Compound & Symmetry & System & Method & Result \\
\hline
Cd3SbCl3 & Pm & - & vdW-DF3-opt2 & E$_{f}$ -0.73 eV atom⁻¹ \\
FeTl3 & P42/mnm & - & r²SCAN & density of states within about 0.4 eV of the Fermi energy 0.534 states/eV per atom; spin polarization around the Fermi energy -15.93 %; maximum local spin moment 2.889 μB \\
BaCdAsF & P4/nmm & +1.5% uniaxial strain along [001] & GGA-PBEsol & mean transverse normal strain -0.390 % \\
Co$_{2}$Ni$_{3}$ & I4/mmm & - & WC & magnetization M 1.08 μB per atom \\